Simulation summary

Ge3PtRh2 (Pnma), (301)-oriented surface by r²SCAN => work function 4.97 eV